formula	space group	case	theory	remark	result
ordered Hf0.5Zr0.5O2	Pc	lanthanum–nitrogen complex (LaHf–NO), polar orthorhombic phase, Hf and Zr in alternate (001) planes, charge +1, spin 1/2, on the O site with 2 Hf and 2 Zr at a mean 2.19 Å, about C1 symmetry, nucleus: Zr with 7 O at 2.00 to 2.38 Å and 1 N at 2.15 Å, 2.15 Å from the atom with the most spin	DD-PBE0 on HSE06 geometries	this charge is never the stable one; the isotropic part lacks core polarization	⁹¹Zr anisotropic hyperfine coupling constant b (A∥ = a + 2b) -0.48 MHz
gas-phase ligand-exchange reaction GeH(CH2CH3)3 + Zn(C2H5)2 → Ge(CH2CH3)4 + ZnH(C2H5)	-	-	ωB97M-V//ωB97X-D3(BJ)	not checked against measurements	enthalpy change from reactants to products at 298 K -19.5 kJ/mol; Δ_rG(100 °C, 1 bar) -12.6 kJ/mol; Δ_rG(200 °C, 1 bar) -11.1 kJ/mol; Δ_rG(300 °C, 1 bar) -9.7 kJ/mol; Δ_rG(400 °C, 1 bar) -8.4 kJ/mol
α-cristobalite SiO2(101) with a single-silanol density of 4.9 nm⁻²	-	reaction O-Al(OH)(OiPr)* + H2O → O-Al(OH)2* + iPrOH (co-reactant's ligand exchange; following O-H* + AlMe2(OiPr) → O-AlMe(OiPr)* + CH4 and then O-AlMe(OiPr)* + H2O → O-Al(OH)(OiPr)* + CH4; the grafted Al is bonded to one O and one OH of the surface), periodic cell with a 1.63 nm² cross section	transition-state theory on rev-vdW-DF2//r²SCAN+rVV10	r2SCAN+rVV10 missed its lab check on barriers; the products lie above the transition state	log10(k/s⁻¹) from the adsorbed state at 100 °C 10.0; log10(k/s⁻¹) from the adsorbed state at 200 °C 10.6; log10(k/s⁻¹) from the adsorbed state at 300 °C 10.9; log10(k/s⁻¹) from the adsorbed state at 400 °C 11.2
GaN	-	tin–fluorine complex (Sn_Ga–F_i), energetically preferred configuration in each charge state	DD-r²SCAN	not checked against measurements	lowest principal value of the elastic dipole tensor for q = +1, E_F = E_VBM (positive = expansive) 18.6 eV; middle of the three eigenvalues of the elastic dipole P, charge state q = +1, Fermi level pinned at the VBM, P > 0 for expansion 21.1 eV; highest elastic dipole principal value for the defect with charge +1, Fermi level at the top of the valence band (expansion positive) 26.4 eV
gas-phase protolysis Al(CH3CH(CH3)O)(CH3)2 + CH3SH → Al(CH3S)(CH3)2 + CH3CH(CH3)OH	-	-	transition-state theory with Eckart tunneling on r²SCAN-D4//ωB97X-D3(BJ)	the same calculation in ωB97M-V missed its lab check on rates; overstated, as the saddle lies below the reactants	common logarithm of the high-pressure limiting rate coefficient in cm³ molecule⁻¹ s⁻¹ at 100 °C -13.9; common logarithm of the high-pressure limiting rate coefficient in cm³ molecule⁻¹ s⁻¹ at 200 °C -12.9; common logarithm of the high-pressure limiting rate coefficient in cm³ molecule⁻¹ s⁻¹ at 300 °C -12.5; common logarithm of the high-pressure limiting rate coefficient in cm³ molecule⁻¹ s⁻¹ at 400 °C -12.7
HI* on C2H5-precovered Ru(0001), 5.9 C2H5 nm⁻²	-	simulation cell of 1.02 nm² in the surface plane	optB88-vdW//rev-vdW-DF2	the same calculation in rev-vdW-DF2 missed its lab check on clean surfaces	adsorption energy E_ads (negative = bound) -0.31 eV
Ge	-	substitutional tantalum (TaGe)	DD-RSH-CAM	a further charge may be stable; this method missed its lab check	highest stable charge q 0.00 e
4H-SiC	-	boron–germanium complex (BC–GeSi), 4H polytype, charge 0, spin 1/2, on the hexagonal site of Si and the quasi-cubic site of C, about C1 symmetry, nucleus: Ge with 3 C at 1.94 to 1.99 Å and 1 B at 2.01 Å, part of the defect, 2.01 Å from the atom with the most spin	HSE06	the isotropic part lacks core polarization	⁷³Ge principal hyperfine coupling constant of smallest magnitude 4.97 MHz; ⁷³Ge hyperfine principal value A_2 (ordered by magnitude) 5.89 MHz; principal ⁷³Ge HFCC of greatest magnitude -16.9 MHz
(001)-oriented SnF4 surface	-	reaction Sn* + 4 F* + N2H4(g) → Sn vacancy + SnF4(N2H4)(g) at a top Sn atom (originally bonded to 6 F), lateral cell area of 1.65 nm²	rev-vdW-DF2//r²SCAN+rVV10	not checked against measurements	overall reaction energy per atom removed 1.99 eV
a bilayer of α-In2Se3-type Al2Se3 (fourfold side down) on α-In2Se3-type Al2Se3 (fourfold side up) sliding from AcBbA BaAcB to AcBbA CbBaC stacking	-	sites lettered from the bottom, anions in capitals	LDA	not checked against measurements; a change to the β form may be easier than sliding	sliding barrier (out of AcBbA CbBaC stacking) 13.49 meV per unit cell; sliding barrier per area (out of AcBbA CbBaC stacking) 1.130 meV/Å²; sliding barrier (out of AcBbA BaAcB stacking) 12.28 meV per unit cell
bare W(110)	-	O atom (in CH3O; bonded to C, and to W of the surface) of reacted Si(nPr)(OMe)3 (split into C5H13O2Si (on W) and CH3O (on W)), coverage 0.67 per nm²	RPBE ΔSCF on r²SCAN+rVV10 geometries	its lab check passed, but had no case like this; other products may be lower	O 1s binding energy (referenced to the Fermi level, calibrated to one measured line) 531.05 eV
amorphous In-Ga-Zn oxide (In:Ga:Zn = 5:1:6)	-	Zn atom (with a share of the trapped electrons; neighbours O at 1.95, 1.97 and 2.12 Å; nearest metal Zn at 2.60 Å; 1.74 Å from the defect) at an O vacancy (charge 0; the missing O was bonded to 4 Zn; nearest metals Zn at 1.5 Å, Zn at 1.6 Å, Zn at 1.7 Å, Zn at 2.9 Å and Zn at 3.2 Å)	HSE06 on r²SCAN geometries	such values missed their lab check; a learned potential made the glass	C_Q(⁶⁷Zn) 20.0 MHz; asymmetry parameter η of the electric field gradient tensor 0.26
C absorbed interstitially just under the Al-terminated NiAl(100) surface	-	1.5 C atoms/nm², lowest-energy site within 2.15 Å below the surface	BEEF-vdW on rescaled rev-vdW-DF2 geometries	the same calculation in rev-vdW-DF2 missed its lab check on pure metals; a host atom moved far off its site; metastable, as a structure with a displaced host atom lies lower	energy relative to the adsorbed state C* 2.18 eV
TiN	Fm-3m	rhodium interstitial (Rh_i)	optB86b-vdW on r²SCAN geometries	not checked against measurements	dissolution energy of Rh, referenced to bulk Rh 9.37 eV
amorphous In-Ga oxide (In:Ga = 1:1)	-	Ga atom (bonded to 4 O; 2.76 Å from the defect) at an O vacancy (charge +2; the missing O was bonded to 3 Ga; nearest metals Ga at 2.2 Å, Ga at 2.2 Å, Ga at 2.8 Å, Ga at 2.9 Å and Ga at 3.5 Å)	LAK on r²SCAN geometries	such values missed their lab check; a learned potential made the glass	⁷¹Ga C_Q 16.9 MHz
shorted FeCAP made of (001)-oriented Pca21 Hf0.5Zr0.5O2 and (111)-oriented, titanium-terminated TiN electrodes	-	8 cation planes thick, ordered alloy, rock-salt TiN strained to fit the film, abrupt single-domain model, polarization counted from cubic fluorite, with 1/6 O added for each outermost cation at its top interface, at the bottom electrode	r²SCAN+rVV10	this method missed its lab check; sensitive to spin; includes any change in the interface's bonding	n-type SBH difference between polarization states (away from minus toward the electrode) 0.56 eV; effective screening length of the electrodes 0.048 Å
aqueous HF2⁻ etching of the Si–Si bond in Si(NH2)3-SiH3, a cluster model of Si-rich nitride	-	3 extra explicit H2O, [etchant] = 1 M, associative alternative to the lowest pathway found	DLPNO-CCSD(T)/CBS//B3LYP-D4 plus ωB97M-V/SMD solvation	this method missed its lab check	maximum Gibbs energy rise from the reactants or any minimum to a later transition state at 25 °C 85.1 kJ/mol
ordered Ga0.5Al0.5Sb	P-4m2	gallium-site magnesium (MgGa), ordered alloy, elemental reference states for all atomic chemical potentials	r²SCAN+rVV10 with HSE06 band edges	not checked against measurements	midgap formation energy -0.02 eV; energetically most favorable charge state, Fermi level halfway between VBM and CBM -1 e
the reaction cyclo[CCH(O)CH2CH2CCHCH2CH2]* → cyclo[CCCH2CH2CCH(O)CH2CH2]* + H* on Ir(100)	-	-	harmonic transition-state theory on optB88-vdW//rev-vdW-DF2	the same calculation in rev-vdW-DF2 missed its lab check on barriers	200 °C forward rate constant, log10(k/s⁻¹) 10.7; 300 °C forward rate constant, log10(k/s⁻¹) 11.2; 400 °C forward rate constant, log10(k/s⁻¹) 11.5; base-10 logarithm of the per-site reverse rate constant in s⁻¹ at 300 °C and unit coverages 6.6
HfSiO4	I4_1/amd	phosphorus–titanium complex (PSi–TiHf), charge 0, spin 1/2, about C2v symmetry, nucleus: O with 1 Si at 1.62 Å, 1 Hf at 2.10 Å and 1 Ti at 2.14 Å, 2.14 Å from the atom with the most spin, mean of 2 alike	DD-PBE0 on HSE06 geometries	-	isotropic ¹⁷O hyperfine constant A_iso 1.89 MHz; ¹⁷O dipolar hyperfine coupling T (A∥ = a_iso + 2T) -1.62 MHz; spin density integrated over the atom's Voronoi cell 0.009 electrons
amorphous In-Ga-Zn oxide (In:Ga:Zn = 2:1:2)	-	In atom (bonded to 5 O at 2.08 to 2.30 Å), defect-free, quenched sample 5	r2SCAN	such values missed their lab check, which had only other elements; a learned potential made the glass	¹¹⁵In NMR quadrupolar coupling parameter C_Q 243 MHz; asymmetry parameter η of the electric field gradient tensor 0.56
MoC	P-6m2	gold interstitial (Au_i)	RPBE on r²SCAN geometries	not checked against measurements; it pushes an atom of C off its site	dissolution energy of Au, referenced to bulk Au 11.07 eV
amorphous Ga-Zn oxide (Ga:Zn = 5:1)	-	Ga atom (bonded to 4 O; 3.15 Å from the defect) at interstitial H (charge +1; as a hydroxyl; nearest metals Ga at 2.3 Å, Ga at 2.4 Å, Ga at 2.7 Å, Ga at 2.9 Å and Ga at 3.1 Å)	r2SCAN	not checked against measurements; a learned potential made the glass; without the cell's charged background, about 0.2 eV higher per unit of positive charge; with the core hole its sign may differ	initial-state gallium 1s core-electron binding energy minus its mean value in the film without defects 0.68 eV; initial-state contribution to the Ga 1s binding energy shift, referenced to the same atom with no defect present 0.03 eV
Si–N bond cleavage by aqueous HF2⁻ in the silicon nitride cluster model SiF3-N(SiH3)2	-	4 additional explicit water molecules, 1 M etchant, associative mechanism	ωB97M-V/C-PCM//B3LYP-D4	this method missed its lab check; ωB97M-V's Si-N barriers are far below those from measured etch rates	maximum Gibbs energy rise from the reactants or any minimum to a later transition state at 25 °C 30.4 kJ/mol; base-10 logarithm of the per-bond Eyring rate in s⁻¹ at 25 °C and an etchant concentration of 1 mol L⁻¹ 7.5
wurtzite AlN	P63mc	C on N's site next to Hf on Al's site, in its lowest form at each charge	DD-r²SCAN	not checked against measurements	relaxation volume at charge +1, Fermi level at the top of the valence band 10.9 Å³; relaxation volume for q = +1, E_F at the CBM 17.9 Å³; change in formation energy per unit tensile biaxial strain in the (001) plane for charge state +1 with the Fermi level at the valence band maximum -245 meV/%; formation energy strain slope, uniaxial tension ∥ [100], q = +1, E_F − E_VBM = 0 -87 meV/%
Si(110):H with a single H on every topmost Si atom	-	C atom (in C5H3F6O2; bonded to 3 F and C; one of 2 alike) of reacted hexafluoroacetylacetone (enol) (turned into C5H3F6O2 (with H from the slab, on Si)), adsorption density 0.80 nm⁻²	PBEsol ΔSCF on r²SCAN+rVV10 geometries	not checked against measurements; other products may be lower	C 1s core-level shift relative to C bonded to 3 F and C in gas-phase Hhfac, averaged over 2 such atoms -1.95 eV
monoclinic HfO2	-	calcium–silicon complex (CaHf–SiHf), charge -1, spin 1/2, about C1 symmetry, nucleus: O with 1 Si at 1.73 Å, 1 Hf at 2.24 Å and 1 Ca at 2.78 Å, with the most spin	PBEsol on HSE06 geometries	this charge is never the stable one	isotropic ¹⁷O hyperfine constant A_iso -47.7 MHz; ¹⁷O dipolar hyperfine coupling T (A∥ = a_iso + 2T) -71.3 MHz; ¹⁷O quadrupolar coupling constant C_Q 7.31 MHz; spin density integrated over the atom's Voronoi cell 0.452 electrons
Si3Ge (P-4m2) with Be on 2.08% of the Si sites (7.5×10²⁰ cm⁻³)	-	ordered alloy, periodic array of neutral dopants, site beside 2 Si and 2 Ge, at the undoped r2SCAN lattice, site symmetry mm2, no spin-orbit coupling	HSE06 on r²SCAN geometries	not checked against measurements; another form is close in energy, and other methods may prefer it	distance of E_F below the VB edge 0.406 eV; depth of the Fermi level below the CBM 1.167 eV
the reaction Ti(N(CH3)2)2Cl2* → Ti(CH3NCH2)(N(CH3)2)Cl2* + H* on Al-terminated Al3Ti(110) precovered with 2.9 N(CH3)2 per nm²	-	1.4 nm² cell	harmonic transition-state theory on r²SCAN+rVV10//rev-vdW-DF2	the same calculation in rev-vdW-DF2 missed its lab check on clean surfaces' barriers; may include the slab's own magnetism; the program warned about an electronic state; the layer rearranges into a higher form than its reference, and a lower one may exist; may be too fast, as any rise to the separated fragments isn't counted	log10 of the unblocked reaction probability per gas-surface encounter at 300 °C (no blocking by the layer) -13.2
Fe2O3 bulk phase	R-3c	etch reaction 1/2 Fe2O3(s) + 3 HCOOH(g) → Fe(HCOO)3(g) + 1.5 H2O(g)	r²SCAN+rVV10	the last uptake includes an O atom's return to its site	overall reaction energy per atom removed 0.92 eV
ordered Mg0.5Zn0.5O	Pmc2_1	magnesium-site beryllium (BeMg), atomically ordered alloy	r2SCAN	-	nearest-neighbour distance d_NN of Be (neighbour: O), charge +1 1.60 Å; Be off-site displacement, q = +1 0.46 Å
GaP	-	magnesium–silicon complex (MgGa–SiGa), charge 0, atom: Si with 4 P at 2.24 to 2.29 Å, part of the defect	r²SCAN ΔSCF	such values missed their lab check; one k-point can split like atoms by about 0.3 eV; the frozen core may make Si's shifts 10 to 20% too large	Si 2p core-level binding energy shift relative to substitutional Si on the Ga site in charge state +1 -0.33 eV; initial-state contribution to the Si 2p core-level shift relative to substitutional Si on the Ga site in charge state +1 -0.35 eV; final-state component of the Si 2p CLS (vs. Si_Ga with q = +1) 0.02 eV